{"compound": "ordered Mg₀.₂₅Hg₀.₅Zn₀.₂₅Se", "space_group": "R3m", "method": "DFT (r2SCAN)", "remark": "without LO-TO splitting", "top zone-centre optical mode [1/cm]": 298}
{"compound": "Ti₄N₃", "space_group": "Cmmm", "system": "ε_[010] = -1.5%, uniaxial", "method": "DFT-PBEsol", "remark": "without LO-TO splitting", "top zone-centre optical mode [1/cm]": 656}